When the S_{P} defect (site 1 of 5) in GaAl5P5As (space group Cm) (S doping level: 6.67%) is calculated with DFT-PBE, the length of lattice vector a is 17.06 Å, the lattice constant b is 3.912 Å, the cell length c is 7.835 Å, the mean dopant–neighbour distance over the 4 closest atoms is 2.450 Å and the relative change in volume per atom is -0.441 %.

When the P_{Te} defect (3-fold site) in SnSb2S2Te2 (space group R3m) (substituted fraction x = 1/8) is calculated with rev-vdW-DF2, the length of lattice vector a is 4.109 Å, the cell length c is 39.23 Å, the mean dopant–neighbour distance over the 3 closest atoms is 2.650 Å and the relative change in volume per atom is -2.518 %.

We ran DFT-PBE on MnCoPb (space group P6_3/mmc) and found that its length of lattice vector a is 4.488 Å, its cell length c is 5.573 Å, its density ρ is 10.97 g/cm³, its mean nearest-neighbor separation is 2.656 Å and its minimum distance between any two atoms is 2.591 Å.

We ran DFT-r2SCAN on the P_{C} defect (site 3 of 6) in HfSiC2 (space group P3m1) (P doping level: 5.56%) and found that its length of lattice vector a is 3.331 Å, its cell length c is 16.79 Å, its mean dopant–neighbour distance over the 4 closest atoms is 2.355 Å and its relative change in volume per atom is 2.885 %.